According to HSE06 hybrid DFT, the point defect Sn_{Se} in ordered ZnSe0.25S0.75 (space group P-43m, cubic) (an ordered alloy) has a distance from the Sn atom to its nearest neighbour, S (charge +4) of 2.54 Å, a displacement of the Sn atom from the lattice site (charge +4) of 1.71 Å, a distance from the Sn atom to its nearest neighbour, Zn (charge +1) of 2.71 Å, a displacement of the Sn atom from the lattice site (charge +1) of 0.00 Å, a distance from the Sn atom to its nearest neighbour, Zn (charge 0) of 2.56 Å and a displacement of the Sn atom from the lattice site (charge 0) of 0.02 Å.